Calculated properties

1. melt-quenched Al2O3 thin film on bcc Mo(211), overlayer of 51 atoms/nm², configurational average (n = 2), 146 Å² surface supercell: LAK + Boltzmann transport (remark: the same calculation in r2SCAN missed its lab check; a learned potential made the layer) non-specularity 1 − p of electron scattering (0 if specular) 0.726, surface-scattering contribution to the resistivity–thickness product per surface, thick-film limit, averaged over current directions 8.61 μΩ cm nm, Δρ·d per surface, thick-film limit, I ∥ [1-1-1] 7.77 μΩ cm nm, Δρ·d per surface, thick-film limit, I ∥ [01-1] 9.44 μΩ cm nm
2. B20 RhSi (P213): r²SCAN+SOC + Boltzmann transport (remark: the same calculation in r2SCAN missed its lab check) ρph(295 K) 64.8 μΩ-cm, ρph(373 K) 79.2 μΩ-cm, ρph(673 K) 114 μΩ-cm
3. gas-phase abstraction Ru(CH2CHCHCH2)(PhEt) + CH3 → Ru(cyclo[C(CH2CH2)CHCHCHCHCH])(CH2CHCHCH2) + CH4, PhEt: ethylbenzene: PW6B95-D3(BJ)//ωB97X-D3(BJ) (remark: the same calculation in ωB97M-V missed its lab check on activation energies) ΔH‡(298 K) relative to separated reactants on the doublet surface 43.0 kJ mol⁻¹
4. In(OH)2(H2O)-OIn(OH)2(H2O) + NH2OH(aq) (In–O cleavage, attack via the etchant's O, In2O3 cluster model), 3 additional explicit waters, etchant concentration 1 mol/L, via initial coordination of the entering group to the metal: ωB97M-V/C-PCM//B3LYP-D4 (remark: this method missed its lab check; in ωB97M-V/SMD it lies below a neighboring minimum, so is no barrier from that side; includes the metal's uptake of water; the metal may hold too few waters; forms with a further bridge, which can be much lower, were left out) ΔG of TS2 vs. separated reactants (H transfer, 25 °C) -59.4 kJ mol⁻¹
5. gaseous Hf(tBu)Cl3, name: (tert-butyl)trichlorohafnium: r²SCAN-D4//ωB97X-D3(BJ) (remark: not checked against measurements) first vertical ionization energy 8.70 eV, adiabatic ionization energy 7.93 eV, EA_v 0.19 eV, electron affinity (adiabatic) 0.73 eV, anion VDE 1.79 eV
6. SiN* on Al-terminated RuAl(100): rev-vdW-DF2 (remark: this method missed its lab check) formation energy referenced to gas-phase NH3, SiH4 and H2 0.00 eV
7. fcc Ir(111) / 4 atomic planes of CsCl-type NiAl(110) / fcc Ir(111) junction, listed from the bottom up, matched at 13:7:13 surface cells, strained by up to 1.8%, close-packed rows parallel, the two leads twinned: LAK + Landauer transport (remark: the same calculation in r2SCAN missed its lab check on sharp joins of pure metals; an idealized interface) specific resistance 1.33 fΩ m², average electron reflection coefficient 71.3 %, conductance per area from the Landauer formula 0.5372 ×10¹⁵ S/m²
8. baddeleyite-type HfO2, sodium at the hafnium position, -2 charge state, S = 1/2, symmetry close to C1: PBEsol on HSE06 geometries (remark: this charge is never the stable one) net unpaired spin on all hafnium atoms combined -0.01 electrons, net unpaired spin on all sodium atoms combined 0.01 electrons, net unpaired spin on all oxygen atoms combined 1.00 electrons
9. AlN (wurtzite), B content 16.7% of cation sites, film orientation (0001), +1% biaxial strain, Al40B8N48 simulation cell, one quasi-random structure: DFT-PBEsol (remark: the same calculation in r2SCAN+rVV10 missed its lab check) k_t² 7.7 %
10. rutile TiO2 (P42/mnm), interstitial H next to interstitial H, charge +1, spin 1/2, about C1 symmetry, nucleus: O with 3 Ti at 1.85 to 2.04 Å, 2.04 Å from the atom with the most spin: PBEsol on HSE06 geometries (remark: this charge is never the stable one) isotropic hyperfine interaction with the oxygen-17 nucleus 3.82 MHz, anisotropic ¹⁷O hyperfine coupling constant b (A∥ = a + 2b) -1.92 MHz, net spin within the atom's Voronoi cell 0.011 electrons
11. rutile TiO2 with 4 interstitial H and 1 Ti vacancy in 8 formula units, lowest-energy arrangement identified, unstressed, P1, a ≤ b in the ideal rutile setting, single-domain constant-strain response at 0 K: r²SCAN+rVV10 with PBEsol's Born charges and ε∞ (remark: this method missed its lab check; undoped rutile TiO2 comes out much too soft) mean zero-frequency dielectric permittivity ε(0) 71.0, εa(0) 67.7, static permittivity εb 81.9, static permittivity parallel to the c axis 63.4
12. the reaction Co(tmeda)Cl* → Co(tmeda)* + Cl* on Al/Co-terminated CoAl(110), tmeda: tetramethylethylenediamine: RPBE//rev-vdW-DF2 (remark: may include the slab's own magnetism; the program warned about an electronic state) activation energy from the adsorbed reactant 0.00 eV
13. CNH2 adsorbed on Si-terminated ZrSi2(021) (axes c < a < b): optB88-vdW//rev-vdW-DF2 (remark: the same calculation in rev-vdW-DF2 missed its lab check) formation energy referenced to gas-phase CH4, NH3 and H2 1.49 eV
14. (10-10)-oriented wurtzite ZnO with 8.9 HCl/nm² adsorbed on a previously adsorbate-free surface, lateral cell area of 1.34 nm²: rev-vdW-DF2//r²SCAN+rVV10 (remark: a rebuilt layer, which a real surface needn't reach) shift of the vacuum level from the unmodified surface, relative to the potential deep in the slab 1.28 eV
15. reaction NbHCp2* → NbCp2* + H* on Si-terminated NbSi2(10-12): RPBE//rev-vdW-DF2 (remark: the surface itself rearranges; the barrier may be far too high, as the path may not begin at the reactant's lowest pose) activation energy from the adsorbed reactant 1.11 eV
16. aluminum arsenide AlAs (F-43m, No. 216), γ-line for a rigid shift of 1/6[11-2] on the (111) plane, glide set, ε∥ = −2% (biaxial, in the slip plane, tension positive): HSE06 on r²SCAN geometries (remark: not checked against measurements) γ_usf with in-plane atomic positions held fixed and relaxation along the plane normal 1460 mJ/m², generalized stacking fault energy (GSFE) at the end of the slip path, relaxed only normal to the fault plane 14.2 mJ/m²
17. gaseous CBr2I2, name: dibromodiiodomethane: ωB97X-D3(BJ) ZPE correction 0.190 eV, lowest normal-mode frequency (harmonic) 102 1/cm, highest harmonic frequency 721 1/cm
18. an isolated pair of neutral Ne and Au atoms, lowest electronic state found, relative to the separate atoms: scalar-relativistic CCSD(T) (remark: not checked against measurements) energy relative to the separated atoms at R = 0.3 Å 4854.0 eV, energy relative to the separated atoms at R = 0.35 Å 3258.7 eV, energy relative to the separated atoms at R = 0.4 Å 2277.7 eV, energy relative to the separated atoms at R = 0.45 Å 1634.2 eV, energy relative to the separated atoms at R = 0.5 Å 1190.9 eV, energy relative to the separated atoms at R = 0.6 Å 658.7 eV
19. (101)-oriented α-cristobalite SiO2 with 4.9 × 10¹⁴ surface Cl atoms/cm²: r²SCAN ΔSCF on r²SCAN+rVV10 geometries (remark: its lab check passed, but had no case like this) interior Si 2p3/2 XPS peak position (ca. 5 Å deep) on a vacuum-referenced binding-energy scale calibrated with one measured line 109.04 eV, interior O 1s XPS peak position (ca. 5 Å deep) on a vacuum-referenced binding-energy scale calibrated with one measured line 538.46 eV
20. H-covered In0.5Ga0.5P(001)-2×2, gain peak (mostly the symmetric P-H stretch of PH2 bonded to P) in the infrared difference spectrum (after less before, reacting groups only, field normal to the surface, 20 cm-1 line width) of the step PH3(g) + H* → PH2* + H2(g) (at a surface P atom; with one H on each dimer), lateral cell size 1.3 nm²: r²SCAN+rVV10 (remark: not checked against measurements; the product may have lower forms) IR intensity gain per cell, expressed as a single line of equal peak height 6.9 km/mol
21. initially bare Si(100), with buckled dimers (p(2×2)), after adsorbing 8.5 F per nm², 1.18 nm² cell: r²SCAN+rVV10 (remark: a rebuilt layer, which a real surface needn't reach) initial mean Bader charge of surface Si later bonded to 1 added F -0.01 e, average Bader charge on surface Si atoms with 1 added F, after surface modification 0.92 e, initial mean bond distance to back-bonded Si neighbors, intact bonds, for surface Si that takes up 1 added F 2.352 Å, average length of the unbroken Si–Si back bonds after surface modification, for surface Si atoms with 1 added F attached 2.375 Å
22. OH adsorbed on Mo(110) precovered with 5.3 Cl per nm², 1.12 nm² cell: RPBE//rev-vdW-DF2 (remark: the same calculation in rev-vdW-DF2 missed its lab check on clean surfaces) formation energy (reference species: H2O(g), H2(g)) -0.52 eV, adsorption energy relative to that on the clean surface (positive = destabilized) 0.36 eV
23. interstitial oxygen in amorphous indium zinc oxide (In:Zn = 1:3), at a site where it rests at charge 0 as a peroxide ion, with O bonded to Zn at 1.94 Å, Zn at 2.08 Å, Zn at 2.15 Å, and O bonded to Zn at 1.99 Å, Zn at 2.14 Å, Zn at 2.29 Å: DFT-r2SCAN (remark: a learned potential made the glass; not checked against measurements, and a related check on crystals missed; one site in one model; includes a lasting rearrangement of the glass) (0/2-) transition level above the valence band 0.57 eV
24. L21 Ni2CuSn, crystal structure from r2SCAN: HSE06 + Boltzmann transport with a constant mean free path (remark: the same calculation in r2SCAN missed its lab check; the lattice has imaginary phonons at 295 K in one or more functionals) 295 K Hall concentration (unsigned, from the mean Hall coefficient) 67.1 ×10²² cm⁻³, Hall mobility at 295 K normalized to a 1 nm mean free path 0.131 cm²/(V s)